Calculated properties

At the r2SCAN+rVV10 level, a C atom (bonded to H, 2 C and Co; one of 5 alike) of intact adsorbed CoCp(CO)2 on pristine rhodium (111) substrate (1.01 nm⁻² coverage) (remark: at best metastable, as a reacted form is lower) shows a bond length C-H of 1.08 Å, a bond length C-C of 1.42 Å, a bond length C-Co of 2.16 Å and a height above the adsorbate-free surface's top heavy atom of 3.1 Å. At the r2SCAN-D4/SMD//B3LYP-D4 level, the Ge-N bond-breaking reaction in wet etching of an oxidized germanium nitride surface (modeled as the cluster Ge(OH)3-NHGe(OH)3) by aqueous HF2⁻ (3 added explicit waters, c(etchant) = 1 mol/L, along the associative path) (remark: this method missed its lab check; the change with temperature is unreliable) shows a log10 of the Eyring rate per bond in s⁻¹ (80 °C, 1 mol/L of etchant) of 8.7. At the r2SCAN+rVV10 level, the etch step ClF3(g) → Cl (on 1 Si) + 2 F (each on 1 Si) + F (on 2 Ni) (ClF3 breaking its Cl-F bond) on bare NiSi(010) surface, indexed in Pnma with b as the shortest axis (surface area of 1.13 nm² per cell) (remark: not checked against measurements; no saddle was found; the surface is metastable, as it has a lower form) shows an activation barrier (from the start of the path) of 0.00 eV. According to r2SCAN+rVV10//rev-vdW-DF2, atomic O adsorbed on Ru(10-15) precovered with 8.9 O per nm² (1.35 nm² cell) (remark: the same calculation in rev-vdW-DF2 missed its lab check on clean surfaces; the layer rearranges into a higher form than its reference, and a lower one may exist; the search may have missed a lower arrangement of the layer) has a formation energy (against H2O(g) and H2(g)) of 0.53 eV and a change in adsorption energy from the clean surface (positive if weaker) of 1.36 eV. At the r2SCAN+rVV10 level, Cs (single atom) / pristine free-standing graphene (adsorption site, 72-atom periodic sheet) shows a work function (on the atom's side) of 2.07 eV. At the RPBE + dilute-defect thermodynamics level, interstitial Ti in TiSi (space group Pnma) (having pushed one Si off its site) (remark: not checked against measurements; it's magnetic in only some functionals) shows an effective formation energy at low temperature (stoichiometric crystal) of 5.54 eV. According to optB88-vdW//rev-vdW-DF2, NH on Ir(211) (in-plane cell area 1.09 nm²) has a mean formation energy per adsorbate (0.9 per nm², against NH3(g) and H2(g)) of -0.43 eV, a mean formation energy per adsorbate (3.7 per nm², against NH3(g) and H2(g)) of -0.19 eV, a mean formation energy per adsorbate (5.5 per nm², against NH3(g) and H2(g)) of 0.01 eV, a mean formation energy per adsorbate (7.3 per nm², against NH3(g) and H2(g)) of 0.17 eV, a mean formation energy per adsorbate (9.1 per nm², against NH3(g) and H2(g)) of 0.30 eV and a mean formation energy per adsorbate (11.0 per nm², against NH3(g) and H2(g)) of 0.39 eV. According to ωB97M-V/SMD//B3LYP-D4 with no outer waters, the aqueous [Ag(S2O3)(H2O)]⁻ ion (linear, singlet, ligand bound by 1 S; ligand, in any protonation state: thiosulfate) has an intrinsic atomic orbital charge on Ag of 0.62 e, an intrinsic atomic orbital charge on the S2O3 ligand of -1.71 e, an intrinsic atomic orbital charge on the water ligand of 0.09 e and an intrinsic atomic orbital charge on the most positive H of 0.437 e. At the LAK level, C15 Au2Pb (structure optimized with r2SCAN) shows a ballistic conductance per area (across the (001) plane) of 0.162 ×10¹⁵ S/m², a ballistic conductance per area (across the (110) plane) of 0.173 ×10¹⁵ S/m² and a ballistic conductance per area (across the (111) plane) of 0.178 ×10¹⁵ S/m². At the r²SCAN level, H_i in Al3Sc (space group Pm-3m, #221) (a further low-energy site, H surrounded by 3 Al and 1 Sc, offset 1.72 Å from the closest undisplaced Al position) shows a Bader charge of H of -1.13 e and a Bader volume of H of 7.9 Å³. According to r²SCAN, a Ga atom (bonded to 4 O; 2.39 Å from the defect) at interstitial H (charge -1; as a hydroxyl; nearest metals Zn at 2.3 Å, Ga at 2.4 Å, Zn at 2.6 Å, Ga at 2.7 Å and Zn at 2.7 Å) in InGaZnO4 with an amorphous structure (remark: such values missed their lab check; a learned potential made the glass; the structure isn't a minimum in HSE06; it may ionize in a larger cell; metals trap two of the electrons, and in HSE06 such forms are almost never as stable as charge +1; includes a lasting rearrangement of the glass) has a quadrupole coupling C_Q of ⁷¹Ga of 25.7 MHz and a field-gradient asymmetry η of 0.74. At the a collision-limit estimate on r2SCAN-D4//PBE0-D3(BJ) level, the gas-phase reaction GaBr3(OH2) → GaBr3 + H2O (remark: not checked against measurements) shows a log10 of an upper bound on the high-pressure rate constant in s⁻¹ (200 °C) of 8.5, a log10 of an upper bound on the high-pressure rate constant in s⁻¹ (300 °C) of 9.9 and a log10 of an upper bound on the high-pressure rate constant in s⁻¹ (400 °C) of 10.8.